Calculated properties

Within DFT-HSE06, the lithium barium arsenide Li2BaAs2 in I4/mmm is found to have a calculated smallest direct gap of 1.05 eV.